Computed values

- Sr8Sb5Br in No. 82: r²SCAN+rVV10 VB1–VB2 splitting 0.00 eV
- Cr4Mn2Zn3C3 in C2/c: r²SCAN Cr–C nearest-neighbor distance 1.97 angstrom, Mn–C nearest-neighbor distance 2.01 angstrom, Mn–Zn nearest-neighbor distance 2.69 angstrom